Simulation summary

| Crystal | Space group | Functional | Result |
|---|---|---|---|
| rhombohedral Cs<sub>2</sub>Rb<sub>2</sub>ZnP<sub>2</sub> | R-3m, No. 166 | r2SCAN+rVV10 | nearest neighbours (Zn–P) 2.19 Å; nearest neighbours (Rb–P) 3.54 Å; nearest neighbours (Cs–P) 3.56 Å |
| K3CuH4 | Pmmn | DFT-r2SCAN | energy above hull 16 meV/atom; cohesive energy 2.20 eV/atom; density 2.23 g/cm³ |